First-principles data

[HISS] (110)-oriented tetragonal Co₂Ga₃Ni surface (P4/mmm), 5.9 Å film (remark: doubtful): vacuum work function = 4.7 eV
[HSE06] AgIn₂Ni₂, slab cut parallel to the (0001) plane, about 10 Å thick (on the ordered crystal's own axes), with Bi for the outermost In: vacuum work function = 4.1 eV
[r²SCAN] (101)-oriented tetragonal Cr₄NiV₅ surface (P4/mmm), 5.7 Å film: vacuum work function = 3.8 eV
[optB86b-vdW] (100)-oriented orthorhombic BCrW surface (Immm), 9.1 Å film: vacuum work function = 4.7 eV
[GGA-PBEsol] CaNiP₂Pd, slab cut parallel to the (100) plane, about 8 Å thick, with Ba for the outermost Ca: vacuum work function = 3.2 eV
[r2SCAN+SOC] Sc2HfIr2 (P-3m1), (11-20) surface, 6.7 Å film: vacuum work function = 3.8 eV
[r²SCAN] (10-10)-oriented hexagonal GeHf₆Sn₂ surface (P-62m), 13.1 Å film: vacuum work function = 4.0 eV
[MS1] Pd₃Rh₂, slab cut parallel to the (0001) plane, about 11 Å thick ({111} on the underlying cubic axes), with Cu for the outermost Rh: vacuum work function = 4.6 eV
[GGA-PBEsol] (010)-oriented orthorhombic Fe₅Ni₃PdPt surface (Amm2), 7.2 Å film: vacuum work function = 4.8 eV
[r²SCAN] MoTa₃W₂, slab cut parallel to the (100) plane, about 8 Å thick (on the ordered crystal's own axes), with Co for the outermost W: vacuum work function = 4.0 eV
[LDA] CoFe₃Ta₂, slab cut parallel to the (10-10) plane, about 12 Å thick (on the ordered crystal's own axes): vacuum work function = 4.2 eV
[HSE06] Mo4Rh5Zn (P4/mmm), (101) surface, 5.4 Å film: vacuum work function = 4.1 eV
[GGA-PBEsol] (110)-oriented cubic RuV₃ surface (Fm-3m), 10.4 Å film: vacuum work function = 4.7 eV
[r²SCAN] (10-10)-oriented trigonal MoTa₂ surface (P-3m1), 11.9 Å film: vacuum work function = 4.0 eV
[r²SCAN] (110)-oriented half-Heusler PtScSn surface, 11.2 Å film: vacuum work function = 4.0 eV
[GGA-PBEsol] (100)-oriented tetragonal N₃Y₄ surface (I4/mmm), 4.9 Å film: vacuum work function = 2.3 eV